## Ti3TeO8 (P1), holes
r2SCAN + SOC results
remark: The holes are so heavy that they may hop rather than move in bands, which the calculation assumes
Seebeck coefficient (1e+18 cm⁻³ doping, 600 K): 766 μV K⁻¹
Seebeck coefficient (1e+19 cm⁻³ doping, 600 K): 568 μV K⁻¹
Seebeck coefficient (1e+20 cm⁻³ doping, 600 K): 369 μV K⁻¹
Seebeck coefficient (1e+21 cm⁻³ doping, 600 K): 167 μV K⁻¹

## MgHg₂CdTe₄ (I4̄2m), positive charge carriers (holes)
HSE06 + SOC results
Seebeck coefficient (1e+18 cm⁻³ doping, 600 K): 560 μV K⁻¹
Seebeck coefficient (1e+19 cm⁻³ doping, 600 K): 364 μV K⁻¹
Seebeck coefficient (1e+20 cm⁻³ doping, 600 K): 178 μV K⁻¹
Seebeck coefficient (1e+21 cm⁻³ doping, 600 K): 62 μV K⁻¹

## glaserite-type K3Na(SeO4)2 (P-3m1), electrons
HSE06 + SOC results
Seebeck coefficient (1e+18 cm⁻³ doping, 600 K): -502 μV K⁻¹
Seebeck coefficient (1e+19 cm⁻³ doping, 600 K): -306 μV K⁻¹
Seebeck coefficient (1e+20 cm⁻³ doping, 600 K): -130 μV K⁻¹

## YScN₂ (P4/mmm), electrons as charge carriers
HSE06 + SOC results
Seebeck coefficient (1e+18 cm⁻³ doping, 600 K): -541 μV K⁻¹
Seebeck coefficient (1e+19 cm⁻³ doping, 600 K): -344 μV K⁻¹
Seebeck coefficient (1e+20 cm⁻³ doping, 600 K): -161 μV K⁻¹
Seebeck coefficient (1e+21 cm⁻³ doping, 600 K): -47 μV K⁻¹

## GaGeSe (R3̄m), electrons as charge carriers
HSE06 + SOC results
Seebeck coefficient (1e+18 cm⁻³ doping, 600 K): -313 μV K⁻¹
Seebeck coefficient (1e+19 cm⁻³ doping, 600 K): -144 μV K⁻¹
Seebeck coefficient (1e+20 cm⁻³ doping, 600 K): -110 μV K⁻¹

## Sn₅O₂(PO₄)₂ (P1̄), positive charge carriers (holes)
HSE06 + SOC results
Seebeck coefficient (1e+18 cm⁻³ doping, 600 K): 699 μV K⁻¹
Seebeck coefficient (1e+19 cm⁻³ doping, 600 K): 501 μV K⁻¹
Seebeck coefficient (1e+20 cm⁻³ doping, 600 K): 306 μV K⁻¹
Seebeck coefficient (1e+21 cm⁻³ doping, 600 K): 129 μV K⁻¹

## lead(IV) sulfide (I4/mcm), positive charge carriers (holes)
r2SCAN + SOC results
remark: The undoped crystal's own electrons and holes change the coefficient by 10 μV/K or more up to 10¹⁸ per cm³ at 300 K, up to 10¹⁹ at 600 K and up to 10¹⁹ at 900 K, and the second set's often at heavier doping and lower temperature too. Those values, of which some even have their sign reversed, hang on the gap, and on giving electrons and holes the same relaxation time. r2SCAN usually makes a gap too narrow. HSE06 gives these bands a gap of 0.25 eV
Seebeck coefficient (1e+18 cm⁻³ doping, 600 K): -33 μV K⁻¹
Seebeck coefficient (1e+19 cm⁻³ doping, 600 K): 68 μV K⁻¹
Seebeck coefficient (1e+20 cm⁻³ doping, 600 K): 74 μV K⁻¹

## NASICON-type lithium indium phosphate (R3̄), electrons as charge carriers
r2SCAN + SOC results
Seebeck coefficient (1e+18 cm⁻³ doping, 600 K): -511 μV K⁻¹
Seebeck coefficient (1e+19 cm⁻³ doping, 600 K): -315 μV K⁻¹
Seebeck coefficient (1e+20 cm⁻³ doping, 600 K): -137 μV K⁻¹

## half-Heusler DyNiBi, positive charge carriers (holes)
r2SCAN + SOC results
remark: The undoped crystal's own electrons and holes change the coefficient by 10 μV/K or more up to 10¹⁸ per cm³ at 300 K, up to 10¹⁹ at 600 K and up to 10²⁰ at 900 K, and the second set's often at heavier doping and lower temperature too. Those values, of which some even have their sign reversed, hang on the gap, and on giving electrons and holes the same relaxation time. In the DFT code and without spin-orbit coupling, HSE06 gives these bands a gap of 0.31 eV
Seebeck coefficient (1e+18 cm⁻³ doping, 600 K): 22 μV K⁻¹
Seebeck coefficient (1e+19 cm⁻³ doping, 600 K): 150 μV K⁻¹
Seebeck coefficient (1e+20 cm⁻³ doping, 600 K): 162 μV K⁻¹
Seebeck coefficient (1e+21 cm⁻³ doping, 600 K): 55 μV K⁻¹

## Ca₂MgBiSb (Cmc2₁), electrons as charge carriers
r2SCAN + SOC results
remark: The undoped crystal's own electrons and holes change the coefficient by 10 μV/K or more up to 10¹⁹ per cm³ at 600 K and up to 10¹⁹ at 900 K, and the second set's often at heavier doping and lower temperature too. Those values hang on the gap, and on giving electrons and holes the same relaxation time. r2SCAN usually makes a gap too narrow. HSE06 gives these bands a gap of 0.35 eV
Seebeck coefficient (1e+18 cm⁻³ doping, 600 K): -116 μV K⁻¹
Seebeck coefficient (1e+19 cm⁻³ doping, 600 K): -270 μV K⁻¹
Seebeck coefficient (1e+20 cm⁻³ doping, 600 K): -116 μV K⁻¹

## SrCuScSe2S (Cmcm), electrons
HSE06 + SOC results
Seebeck coefficient (1e+18 cm⁻³ doping, 600 K): -523 μV K⁻¹
Seebeck coefficient (1e+19 cm⁻³ doping, 600 K): -326 μV K⁻¹
Seebeck coefficient (1e+20 cm⁻³ doping, 600 K): -149 μV K⁻¹
Seebeck coefficient (1e+21 cm⁻³ doping, 600 K): -49 μV K⁻¹

## Cu3Mg2SbO6 (R-3c), electrons
r2SCAN + SOC results
Seebeck coefficient (1e+18 cm⁻³ doping, 600 K): -533 μV K⁻¹
Seebeck coefficient (1e+19 cm⁻³ doping, 600 K): -337 μV K⁻¹
Seebeck coefficient (1e+20 cm⁻³ doping, 600 K): -156 μV K⁻¹
Seebeck coefficient (1e+21 cm⁻³ doping, 600 K): -38 μV K⁻¹